DFT results

ZrW2 [Fd-3m] by EAM (force field) → lowest optical phonon at the zone centre (negative if imaginary) 87.38 cm⁻¹